Computed values

Ti4C2SbP (space group P-6m2), (11-20) surface, 6.3 Å film; r²SCAN; workfunction 4.1 eV